Computed values

1. Sb₂Te₂Se₃ (space group #12): HSE06+D3(BJ) mean electron mass 0.10 m_e
2. TiRh4Zn2Ge (space group P4/mmm), Pb substituting for Ge, 1 in 4: MACE-MPA-0 (machine-learned potential) substitution energy 1.80 eV
3. CGe3 (space group Pmmn): hybrid DFT (HSE06) (remark: doubtful: it includes the strain energy of another functional's geometry) energy of formation 0.44 eV/atom
4. Ti₂Co₃Al (100) (space group #65), film 6.2 angstroms in thickness: DFT (PBEsol) surface energy 2.27 J/m2
5. ScZrPSe (space group #160), neutral v_Se, 52-atom host supercell, chemical potentials taken from the elemental phases: r2SCAN+D3(BJ) defect formation energy 4.49 eV
6. CaPd₆In₆ (space group #71), Au_Pd (site 2 of 2), doped with 16.7% gold: DFT (r2SCAN) density of states within about 0.4 eV of the Fermi level 0.466 states/eV per atom
7. SbBO3, Ti substituting for Sb in a sheet, 1 in 6: DFT (LDA) (remark: doubtful: it includes the strain energy of another functional's geometry) substitution energy -3.08 eV
8. Zr₃Co₂Cu₃ (10-10) (space group #189), film 5.7 angstroms in thickness: DFT (r2SCAN) mean distance to the nearest neighbour 2.510 Å, distance between the film's outermost nuclei 4.271 Å, shortest distance between two atoms 2.476 Å
9. WHg₂TlF₆ (space group #71), O_F (site 1 of 2), 1/18 substitution: HISS density of states within about 0.4 eV of the Fermi level 0.189 states/eV per atom
10. Zr₅In₃ (space group #65): hybrid DFT (HSE06) energy of formation -0.29 eV/atom
11. ZrNbTe₄ (space group #164): HSE06+D3(BJ) density of states within about 0.4 eV of the Fermi level 0.396 states/eV per atom
12. double perovskite Sr₂AlTaO₆, Pd_Al, 1/4 substitution: DFT (PBEsol) (remark: doubtful: it includes the strain energy of another functional's geometry) substitution energy 8.02 eV
13. Sn₃PtS₇Te (space group #160), Bi_Sn, 1/6 substitution: hybrid DFT (HSE06) (remark: doubtful: it includes the strain energy of another functional's geometry) substitution energy 1.31 eV
14. Nb₈Fe (010) (space group #69), film 9.7 angstroms in thickness: HISS (remark: doubtful: it includes the strain energy of another functional's geometry) surface energy 2.57 J/m2
15. LaZrGe (space group #129), neutral v_Ge, simulation box of 24 atoms: DFT (PBEsol) density of states within about 0.4 eV of the Fermi level 1.218 states/eV per atom
16. Cs₂TeCl₄Br₂ (space group #139): DFT (r2SCAN) mean electron mass 0.59 m_e